DFT results

| compound | space group | system | functional | remark | result |
|---|---|---|---|---|---|
| (100)-oriented ZrHf5N6 surface | C2/m, no. 12 | slab thickness = 20.3 Å | rev-vdW-DF2 | - | calculated energy band gap 0.00 eV |
| ordered InSe0.75S0.25 | Cm, no. 8 | - | r2SCAN+D3(BJ) | - | conduction-band effective mass 0.13 m_0 |
| Hf2Te3S3 | Pm | sheet, 3 layers | PBE+D3(BJ) | - | calculated energy band gap 0.00 eV |
| HfTiSe2Te2 | P3m1 | Sn substituting for Ti, 1 in 4 | LAK | - | electronic DOS in a window of about ±0.4 eV centered on the Fermi energy 0.216 states/eV per atom |
| (110)-oriented InSc2Y2N5 surface | I4mm, no. 107 | slab thickness = 7.0 Å | DFT-PBE | - | E_vac − E_CBM 2.25 eV |
| FeB-type TiSi | Pnma | (001) surface, 14.9 Å film | DFT (r2SCAN) | - | electronic DOS in a window of about ±0.2 eV centered on the Fermi energy 0.635 states/eV per atom |
| MoSeTe | P-6m2, no. 187 | neutral selenium antisite on the tellurium site, biaxial ε∥ = -0.75% on (0001), 24 atoms/cell | rev-vdW-DF2 | - | calculated largest eigenvalue gap in the neighborhood of the Fermi level 0.452 eV; calculated occupied-unoccupied gap 0.452 eV |
| (001)-oriented diiron carbide surface | Pnnm, no. 58 | slab thickness = 7.0 Å | DFT-PBE | - | electronic DOS in a window of about ±0.2 eV centered on the Fermi energy 0.837 states/eV per atom; spin polarization ratio near the Fermi energy -58.56 %; largest single-site spin moment (m_max) 2.237 μB |
| beta-Ge3N4 | P63/m | (0001) surface, 6.2 Å film | DFT-PBE | - | valence band maximum below the vacuum level 6.21 eV |
| HfZrSiO6 | P1 | - | DFT-PBEsol | doubtful: the cell and its end members may not have kept one structure | E_mix (ref. HfZr2O6 and HfSi2O6, both C2) -2.971 meV per atom |
| MnFeGe4 | I422 | (100) surface, 11.7 Å film | DFT-PBEsol | - | magnetization M 0.49 Bohr magnetons per atom |
| Nb3CN2 | Amm2, no. 38 | - | DFT (r2SCAN) | - | lattice parameter along the a axis 2.864 Å; lattice parameter b 2.988 Å; length of lattice vector c 15.51 Å |
| ordered GaP0.5As0.5 | Pmc21, no. 26 | - | DFT-PBEsol | - | heat of formation -0.35 eV per atom |
| (11-20)-oriented Cd2BaSb2 surface | P-3m1, no. 164 | slab thickness = 9.7 Å | DFT-PBE | - | E_vac − E_CBM 3.14 eV |
| Ta3WN4 | Imm2 | (100) surface, 5.8 Å film | DFT-PBEsol | - | γ_surf 3.03 J/m² |
| ScGe2NbTe8 | Cm, no. 8 | - | DFT-PBEsol | - | heat of formation -0.40 eV per atom |
| Li3N | P6/mmm | (10-10) surface, 12.5 Å film | PET-OMat-S (machine-learned potential) | - | γ_surf 0.50 J/m² |
| (010)-oriented ZnCd2Te3 surface | Imm2, no. 44 | slab thickness = 20.2 Å | optB88-vdW | - | E_vac − E_CBM 4.00 eV |
| rhombohedral graphite (carbon) | - | neutral oxygen at an interstitial site, supercell of 32 atoms | PBE0 | - | calculated occupied-unoccupied gap 1.399 eV |
| PtIrMo6 | Pm-3, no. 200 | neutral missing iridium atom, 32-atom cell, chemical potentials of the pure elements | SevenNet-0 (machine-learned potential) | - | energy of formation 2.86 eV |
| ordered AuZn0.75Cd0.25 | R-3m, no. 166 | - | PET-MAD-S 1.6 (machine-learned potential) | - | volume 16.9 A^3/atom |
| chromium(III) oxychloride | - | substitutional iron impurity at the chromium site in a sheet, 1 out of 8 | DFT-PBEsol | doubtful: the moment doesn't fit the electron count, so bands are partly filled on this k-mesh | total spin magnetic moment of the cell 25.17 μB; largest single-site spin moment (m_max) 3.511 μB |
| tantalum diselenide | - | substitutional antimony impurity at the tantalum site in a sheet, dopant: Sb, 8.33% | revPBE | - | electronic DOS in a window of about ±0.4 eV centered on the Fermi energy 0.506 states/eV per atom |
| Pt2SnSe6 | P-3m1, no. 164 | neutral missing selenium atom (site 1 of 3), 36-atom cell, chemical potentials of the pure elements | rev-vdW-DF2 | - | energy of formation 1.94 eV |